Calculated properties

At the HSEsol level, Cs2PdI2Br4 (I4/mmm, no. 139) shows a magnetic moment per atom of 0.0 μB per atom. According to DFT (PBE), LuCuSi (P63/mmc) has a magnetic moment per atom of 0.0 μB per atom. According to r2SCAN+U, VSiO$_{3}$ (R$\bar{3}$) has a magnetic moment per atom of 0.0 μB per atom. At the r2SCAN meta-GGA level, Hf$_{2}$O(PO$_{4}$)$_{2}$ (I4/m) shows a magnetic moment per atom of 0.0 μB per atom. According to r2SCAN+U, La$_{6}$Ni$_{4}$O$_{13}$ (Amm2) has a magnetic moment per atom of 0.0 μB per atom. At the HSEsol level, TmAgTe2 (P-3m1) (remark: 4f moments left out) shows a magnetic moment per atom of 0.0 μB per atom. At the r2SCAN+U level, MgMn$_{5}$O$_{8}$ (I$\bar{4}$m2) shows a magnetic moment per atom of 0.4 μB per atom. At the r2SCAN+rVV10 level, KTl$_{2}$PdBr$_{5}$ (P4/mmm) shows a magnetic moment per atom of 0.0 μB per atom.